Calculated properties

formula; space group; theory; remark; result; experiment
KSnF3 (potassium trifluorostannate(II)); Pm-3m; PBEsol; -; "density 3.544 g/cm³; mean distance to the nearest neighbour 2.519 Å; lattice constant a 4.652 Å; mean distance from the K site to its 12 nearest neighbours 3.289 Å"; -
La2VRuO6; P4/mmm; LDA; "not the ground state; doubtful"; "density 7.621 g/cm³; mean distance to the nearest neighbour 2.059 Å; lattice constant a 3.903 Å; lattice constant c 7.523 Å; mean distance from the V site to its 6 nearest neighbours 1.910 Å"; -
WS2; P-3m1; PBE+D3(BJ); -; "density 7.943 g/cm³; mean distance to the nearest neighbour 2.420 Å; lattice constant a 3.188 Å; lattice constant c 5.890 Å; shortest distance from W to another atom 2.420 Å"; WS2 (P63/mmc): density = 7.4 g/cm³
PAs; R3m; r2SCAN; -; "density 4.459 g/cm³; mean distance to the nearest neighbour 2.416 Å; lattice constant a 3.626 Å; lattice constant c 10.39 Å; mean distance from the P site to its 3 nearest neighbours 2.416 Å"; -